Computed values

## adsorbed Mo(OH)Cl4 on β-phase Mo2N(001) with a mixed Mo–N termination
optB88-vdW//rev-vdW-DF2 results
remark: the same calculation in rev-vdW-DF2 missed its lab check
formation energy relative to Mo(s), HCl(g), H2O(g) and H2(g): -7.46 eV

## gaseous RhCp(NH3), name: ammine(cyclopentadienyl)rhodium
B2GP-PLYP-D3(BJ)//ωB97X-D3(BJ) results
remark: the singlet is spin-contaminated, so the true gap is probably about twice this
ΔE(triplet → singlet) excluding zero-point energy: 0.26 eV

## polar orthorhombic (Pca21) Hf0.5Zr0.5O2 with In on 12.5% of the cation sites and Nb on 12.5% of the cation sites, stress-free, one quasi-random Hf12Zr12In4Nb4O64 cell, uniform polarization reversal through the tetragonal structure
r²SCAN results
remark: the same calculation in r2SCAN+rVV10 missed its lab check; real films switch at far lower fields
intrinsic coercive field from the maximum slope of the switching path, forward: 8.1 MV/cm
Ec,int from the path's maximum slope, backward direction: 12.5 MV/cm

## D019 Al3Y [P63/mmc]
r²SCAN results
remark: not checked against measurements
λ: 0.271
λtr along the a axis: 0.268
transport electron-phonon coupling constant λtr along c: 0.284
ω_log: 23.0 meV

## bare Ru(0001), N atom (bonded to 2 C and Ti, and to Ru of the surface; one of 3 alike) of intact adsorbed Ti(NMe2)4, coverage 0.99 per nm²
r2SCAN ΔSCF on r2SCAN+rVV10 geometries results
remark: not checked against measurements
Fermi-referenced N 1s BE plus the adsorbate-free surface's work function, minus the 1s BE of nitrogen bonded to 2 C and Ti in gas-phase TDMAT: 0.86 eV
initial-state part of the N 1s shift (relative to N bonded to 2 C and Ti in gaseous Ti(NMe2)4, after adding the adsorbate-free surface's work function): 3.06 eV
final-state (screening) part of the N 1s shift (relative to N bonded to 2 C and Ti in gaseous Ti(NMe2)4, after adding the adsorbate-free surface's work function): -2.20 eV

## an isolated pair of neutral Li and Zn atoms, lowest electronic state found, spin-unrestricted
scalar-relativistic r2SCAN results
N↑ − N↓ at 1.3 Å separation: 1
N↑ − N↓ at 1.4 Å separation: 1
N↑ − N↓ at 1.5 Å separation: 1
N↑ − N↓ at 1.6 Å separation: 1
N↑ − N↓ at 1.8 Å separation: 1
N↑ − N↓ at 2 Å separation: 1

## low-density a-InGaZnO4 (ρ = 5.24 g/cm³), O atom (neighbours Ga at 1.85 Å (which has 4 O), In at 2.06 Å (4 O), In at 2.10 Å (4 O); 2.82 Å from the defect) at an O vacancy holding one H (charge -1; as H on metal; the missing O was bonded to 1 In and 2 Zn; nearest metals In at 1.7 Å, Zn at 1.8 Å, Zn at 1.9 Å, Zn at 2.5 Å and Zn at 3.2 Å)
HSE06 on r2SCAN geometries results
remark: such values missed their lab check; a learned potential made the glass; metals trap two of the electrons, and in HSE06 such forms are almost never as stable as charge +1
nuclear quadrupole coupling constant C_Q of ¹⁷O: 4.50 MHz
quadrupolar asymmetry: 0.23

## zircon (ZrSiO4), pair made of hydrogen in an interstitial position and oxygen-site fluorine, lowest-energy structure taken separately for each charge
r²SCAN results
remark: not checked against measurements
(1-/0) charge transition level above the VBM: 5.18 eV
pressure coefficient of ε(0/-1) − EV: 22 meV/GPa
d(EC − ET)/dp, 0/-1 level: 6 meV/GPa